Computed values

gas-phase dissociative electron attachment e⁻ + TaF4(SMe) → TaF3(SMe)⁻ + F; CCSD(T)//ωB97X-D3(BJ) (remark: not checked against measurements); E$_{th}$ (thermochemical, 0 K): 4.29 eV
α-quartz SiO$_{2}$(0001) (9.7 geminal silanols per nm²) with 6.3 OH per nm² replaced by Cl, one impact of a neutral 50 eV Ar atom, incident along the normal, on a line that passes 1.52 Å from Cl 0.7 Å above the top and 1.33 Å from O 2.2 Å below the top, slab at 0 K, at the moment of the greatest force on the projectile; r2SCAN (remark: not checked against measurements; one trajectory, not a mean); potential energy change ΔE$_{pot}$ from the resting slab and far-off projectile: 12.52 eV
monoclinic ZrO2 (P21/c), La on Zr's site next to a vacancy of O, in its lowest form at each charge; DD-r2SCAN (remark: not checked against measurements); (0/-) level relative to the valence band maximum: 5.01 eV; pressure coefficient of the (0/-1) transition level relative to the valence band maximum: 15 meV/GPa; linear pressure coefficient of E$_{CBM}$ − ε(0/-1): -13 meV/GPa
amorphous silicon oxycarbide with 9% C and no H (modelled as Si42C10O64), reaction Si-C + HCl → Si-Cl + H-C of one molecule with one Si-C bond, at one 1.89 Å bond picked as typical, with the attacked Si bonded to 2 O and 2 C, and the leaving C to 4 Si at angles of 84°, 103° and 112° to the bond, before the molecule comes; r2SCAN+rVV10 (remark: the glass is a bond-switching model); Bader effective charge of the Si being attacked: 3.01 e; QTAIM charge of the leaving C atom: -2.68 e
wurtzite AlN (P63mc), Zr on Al's site next to interstitial H, charge 0, atom: N with 3 Al at 1.86 to 1.91 Å and 1 Zr at 2.05 Å, 2.1 Å from the defect; PBEsol ΔSCF on r2SCAN geometries (remark: such values missed their lab check); N 1s binding energy shift with respect to the pristine bulk: -0.22 eV
thermal (plasma-free) ALD of Mo on Mo(111), MoCl$_{5}$ + B$_{2}$H$_{6}$ chemistry, doses: 10 Pa for 2 s then 100 Pa for 10 s, with 5 s purges; a mean-field microkinetic model on rev-vdW-DF2 (worse than guessing on published processes) (remark: this model missed its lab check; saturation is unsure, as dense layers rebuild the surface; no growth of Mo; that may be false, as this functional puts deposition too far uphill); net number of Mo atoms deposited per unit area per cycle at 100 °C: -0.0068 atoms/nm²
amorphous In-Ga-Zn oxide (In:Ga:Zn = 2:3:1), O atom (bonded to 1 In and 2 Zn; 3.05 Å from the defect) at an O vacancy holding one H (charge +1; as H on metal; the missing O was bonded to 1 In, 1 Ga and 2 Zn; nearest metals Zn at 1.9 Å, Zn at 2.0 Å, Ga at 2.1 Å, In at 2.4 Å and In at 3.3 Å); r2SCAN (remark: not checked against measurements; a learned potential made the glass; without the cell's charged background, about 0.2 eV higher per unit of positive charge; with the core hole its sign may differ); initial-state chemical shift of the O 1s binding energy from its mean in the defect-free film: -0.22 eV; initial-state ΔBE(O 1s) vs. the same atom without the defect: 0.09 eV
a-InGaZnO (In:Ga:Zn = 5:1:3), O atom (of those within 4 Å) whose 1s level changes most at an O vacancy (charge 0); r2SCAN with a full core hole (remark: such values missed their lab check; a learned potential made the glass; some sites may ionize in a larger cell; some sites aren't minima in HSE06); mean O K-edge XAS centroid shift over 21 sites, relative to the same atom in the defect-free structure: -0.03 eV; shift in the centre of gravity of the O K-edge absorption with respect to the same atom in the absence of the defect, minimum across 21 sites: -0.39 eV; shift in the centre of gravity of the O K-edge absorption with respect to the same atom in the absence of the defect, maximum across 21 sites: 0.21 eV; O K-edge NEXAFS centroid shift scatter (1σ, N = 21 sites): 0.18 eV; site-averaged oxygen K-edge X-ray absorption centroid shift (6 sites bonded to 2 indium and 1 gallium atoms, each referenced to the same atom without the defect): 0.00 eV; site-averaged oxygen K-edge X-ray absorption centroid shift (5 sites bonded to 3 indium and 1 zinc atoms, each referenced to the same atom without the defect): -0.08 eV